Calculations on ordered NiBr0.5Cl1.5 (space group P1) (P1 order with 36% unlike pairs) with DFT-HSE06 yield a computed energy band gap of 2.41 eV.
Calculations on Ti2PtS4Se2 (space group Cm) with rev-vdW-DF2 yield a computed direct band gap of 0.240 eV.
Calculations on SrYF5 (space group C2/c) with BLYP (remark: doubtful: it includes the strain energy of another functional's geometry) yield a heat of formation of -4.27 eV/atom.
With DFT-r2SCAN, we obtain for BeMg3N2O (space group P4/mmm) an incompressibility of 137 GPa.
Calculations on Rh3SnTa12 (space group Fm-3) with PET-OMat-S (machine-learned potential) yield an incompressibility of 203 GPa.
With optPBE-vdW, we obtain for Al3NiPt2 (space group P4/mmm) a V/N of 14.0 Å3/atom.
With DFT-PBEsol, we obtain for V2CrTe4 (space group C2/m) a total magnetic moment per atom of 0.50 Bohr magnetons per atom.
With DFT (LDA), we obtain for CoPt4 (space group R-3m) (spins parallel) a total magnetic moment per atom of 0.53 Bohr magnetons per atom.
With DFT-PBEsol, we obtain for AlPd7 (space group I4/mmm) a density of states within about 0.2 eV of the Fermi energy of 1.109 states/eV per atom.
Calculations on Mn2NiCo (space group P-6m2) with DFT-PBEsol (remark: doubtful: two programs disagree under PBEsol) yield a density of states within about 0.2 eV of the Fermi energy of 1.429 states/eV per atom.
Calculations on Ag5Si (space group Amm2) (+2% uniaxial strain along [100]) with DFT (LDA) yield a density of states within about 0.2 eV of the Fermi energy of 0.309 states/eV per atom.
With PET-MAD-S 1.6 (machine-learned potential), we obtain for BiAg6Au2 (space group Immm) (+0.75% shear strain between [100] and [001]) a strain energy Es of 0.087 meV/atom and a tangential stress of 0.197 GPa.
Calculations on K2NaLaF6 (space group P4/mbm) with DFT-HSE06 yield a density of 3.131 g/cc, an average nearest-neighbor distance ⟨dNN⟩ of 2.361 angstrom, a lattice parameter along the a axis of 6.300 angstrom and a lattice constant c of 9.463 angstrom.
With MACE-MPA-0 (machine-learned potential), we obtain for ordered GeS0.625Se0.125Te0.25 (space group P2/m) an incompressibility of 51 GPa.
With mBEEF, we obtain for RhRbCs3O4 (space group Cm) (+5.4% shear strain between [010] and [100]) a total magnetic moment per atom of 0.33 Bohr magnetons per atom.
With N12, we obtain for Zn2Rh4TiMg (space group P4/mmm) (P4/mmm order with 33% unlike pairs) (remark: doubtful: it includes the strain energy of another functional's geometry) a ΔE relative to the P4/mmm ordered structure (100% unlike pairs) of 7.830 meV/atom.